Lu2SSe2 in Immm / WC / orientationally averaged effective hole mass (harmonic average): 0.318 m_e
MoW₃Se₇Te in No. 156 / rev-vdW-DF2 / orientationally averaged effective hole mass (harmonic average): 1.302 m_e
ZrMo2Se8 in P-3m1 / r2SCAN+D3(BJ) / orientationally averaged effective hole mass (harmonic average): 0.504 m_e
Na₂FeO₄ in No. 63 / DFT (PBEsol) (remark: doubtful) / orientationally averaged effective hole mass (harmonic average): 2.241 m_e
In₂AlP₃ in No. 44, same cell size and shape as In₂AlAs₃ / AM05 / orientationally averaged effective hole mass (harmonic average): 0.154 m_e
GeSi₃O₈ in No. 10 / GLLB-SC / orientationally averaged effective hole mass (harmonic average): 1.545 m_e
KAg₂PCl₆ in No. 146, (0001) in-plane biaxial strain of +2% / WC (remark: doubtful) / orientationally averaged effective hole mass (harmonic average): 2.105 m_e
C₆H₁₀Cl₄N₄Pt in No. 2, at 0.5 gigapascals / rVV10 (remark: doubtful) / orientationally averaged effective hole mass (harmonic average): 4.444 m_e
Kr in No. 194 / rVV10 / orientationally averaged effective hole mass (harmonic average): 1.764 m_e
ScInC₃N₆ in No. 8 / r2SCAN meta-GGA (remark: doubtful) / orientationally averaged effective hole mass (harmonic average): 1.389 m_e
GeCl3F3Si in C2/m, at 2 GPa / rVV10 / orientationally averaged effective hole mass (harmonic average): 1.345 m_e
In2Se3S2 in Cm / DFT (PBEsol) (remark: doubtful) / orientationally averaged effective hole mass (harmonic average): 0.649 m_e
Pb₂SSe in No. 99 / GLLB-SC / orientationally averaged effective hole mass (harmonic average): 0.150 m_e
GaAlAs2 in Cm / r2SCAN meta-GGA / orientationally averaged effective hole mass (harmonic average): 0.234 m_e
Ba₃Lu₂Se₆ in No. 139 / TASK / orientationally averaged effective hole mass (harmonic average): 0.572 m_e
Cd₂Sn₂SiO₈ in No. 12, at 5 gigapascals / DFT (PBEsol) (remark: doubtful) / orientationally averaged effective hole mass (harmonic average): 1.643 m_e